| compound | theory | remark | log10 k_des(200 °C) in s⁻¹ | log10 k_des(300 °C) in s⁻¹ | log10 k_des(400 °C) in s⁻¹ |
|---|---|---|---|---|---|
| SiCl₃I(ads) on Ti₅Si₃(0001) with Si/Ti termination | detailed balance with unit sticking on r2SCAN+rVV10//rev-vdW-DF2 | the same calculation in rev-vdW-DF2 missed its lab check on binding energies; run without spin, with rev-vdW-DF2's change with spin added; the program warned about an electronic state | -9.9 | -5.3 | -2.1 |